{"compound": "ZrTi2", "space_group": "P6/mmm", "system": "(20-21) surface", "method": "r2SCAN+rVV10", "surface energy [J/m2]": 2.2}
{"compound": "ZnHfN2 (10-11)", "space_group": "P3m1", "method": "r2SCAN+rVV10", "remark": "may be polar", "surface energy [J/m2]": 2.0}
{"compound": "SrMg5 (10-12)", "space_group": "P63/mmc", "method": "DFT-r2SCAN", "surface energy [J/m2]": 0.7}
{"compound": "TaPd12In3 (001)", "space_group": "I4/mmm", "method": "DFT-r2SCAN", "surface energy [J/m2]": 1.4}
{"compound": "A15 Nb3Al (111)", "method": "r2SCAN+rVV10", "surface energy [J/m2]": 2.4}
{"compound": "In32P31S", "space_group": "P-43m", "system": "(110) surface", "method": "r2SCAN+rVV10", "surface energy [J/m2]": 0.8}
{"compound": "BiSc4Te3 (10-11)", "space_group": "P-6m2", "method": "r2SCAN+rVV10", "surface energy [J/m2]": 1.0}
{"compound": "V11Ge8 (001)", "space_group": "Pnma", "method": "DFT-r2SCAN", "surface energy [J/m2]": 2.0}
{"compound": "Gd2CuO4 (101)", "space_group": "I4/mmm", "method": "DFT-r2SCAN", "surface energy [J/m2]": 1.2}
{"compound": "Cs3Ca2Cl7", "space_group": "I4/mmm", "system": "(001) surface", "method": "r2SCAN+rVV10", "surface energy [J/m2]": 0.1}
{"compound": "CuSiAsTe", "space_group": "R3m", "system": "(01-12) surface", "method": "RPBE", "surface energy [J/m2]": 0.2}
{"compound": "Zr2Sn (101)", "space_group": "I4/mcm", "method": "r2SCAN+rVV10", "surface energy [J/m2]": 1.8}